BaPtAu4 [P6/mmm]; DFT-r2SCAN; net magnetic moment μ: 0.0 Bohr magnetons per atom